Computed values

Crystal & Symmetry & System & Method & Remark & Mean lateral strain ε_lat [%] \\
\hline
corundum-type vanadium sesquioxide & R-3c, rhombohedral & -1.5% uniaxial strain along [0001] & PBE & - & 0.578 \\
Pd5GaAs & P4/mmm, tetragonal & +0.5% uniaxial strain along [110] & PBEsol & - & -0.153 \\
GaAl3O6 & R3, rhombohedral & +1% uniaxial strain along [0001] & PBEsol & - & -0.199 \\
Hf2Ta3C5 & R-3m, rhombohedral & -0.5% uniaxial strain along [1-100] & PBEsol & - & 0.110 \\
Fe3P & I-4 & -1% uniaxial strain along [001] & PBEsol & - & 0.345 \\
NbCo2Pt & P4/mmm, tetragonal & -1% uniaxial strain along [110] & PBEsol & - & 0.277 \\
Cd2SSe & P3m1, trigonal & +1.5% uniaxial strain along [0001] & PBE & - & -0.450 \\
MnCoGa2 & I4/mmm, tetragonal & -2.25% uniaxial strain along [001] & PBEsol & - & 0.902 \\
Mg2Zn3O5 & R3m, rhombohedral & -3% uniaxial strain along [0001] & PBE & - & 0.821 \\
Cr3Fe3Sn2 & P-6m2, hexagonal & +1% uniaxial strain along [0001] & PBE & - & -0.272 \\
α-quartz silica & P3221, trigonal & -3% uniaxial strain along [1-100] & PBEsol & - & 0.301 \\
HfTaAl3C4 & P-6m2 & +1.6% uniaxial strain along [1-100] & PBEsol & - & -0.406 \\
HfNb4N5 & I4/mmm, tetragonal & +1.5% uniaxial strain along [001] & PBE & - & -0.208 \\
TiSnS4 & I-4, tetragonal & +3% uniaxial strain along [001] & LDA & - & -1.432 \\
C36 Laves phase NbCo2 & - & +0.8% uniaxial strain along [1-100] & r2SCAN & - & -0.222 \\
Li2TaNbO6 & R3, rhombohedral & +3.6% uniaxial strain along [0001] & PBEsol & - & -0.957 \\
CaMg2Sb2 & P-3m1, trigonal & -1% uniaxial strain along [11-20] & PBE & - & 0.261 \\
MnFe6Pt2Pd & P4mm, tetragonal & +0.5% uniaxial strain along [001] & PBEsol & - & -0.208 \\
PtCoOSe & R3m & +1.5% uniaxial strain along [11-20] & PBE & - & -0.446 \\
InScN2 & P3m1, trigonal & +1% uniaxial strain along [1-100] & PBEsol & - & -0.398 \\
AgCu5Cl6 & P3m1 & -0.75% uniaxial strain along [11-20] & LDA & - & 0.299 \\
Ni2Al5 & I4/mmm, tetragonal & +2.4% uniaxial strain along [110] & PBEsol & - & -0.627 \\
MnRh3B2C2 & P-6m2 & -2.4% uniaxial strain along [0001] & LDA & - & 0.988 \\
SbBN2 & P-3m1, trigonal & +4.5% uniaxial strain along [0001] & rev-vdW-DF2 & - & -0.036 \\
Ge5Si3 & P3m1, trigonal & -2.4% uniaxial strain along [0001] & PBEsol & - & 0.454 \\
K2MnF4 & I4/mmm & +1.5% uniaxial strain along [110] & PBEsol & - & -0.506 \\
trigonal potassium hexafluorogermanate & - & +0.5% uniaxial strain along [0001] & PBEsol & - & -0.082 \\
stannite Ag2ZnSnTe4 & - & -1.5% uniaxial strain along [001] & PBEsol & - & 0.645 \\
Al2PAs & R3m, rhombohedral & -3% uniaxial strain along [0001] & PBEsol & - & 0.683 \\
BaNi2GeSn & I4mm, tetragonal & +3% uniaxial strain along [110] & PBE & - & -1.220 \\
Lu3NiGa5 & P-62m, hexagonal & +0.5% uniaxial strain along [0001] & PBE & - & -0.116 \\
monoclinic CuMnO2 & - & -0.75% uniaxial strain along [010] & PBEsol & doubtful & 0.132 \\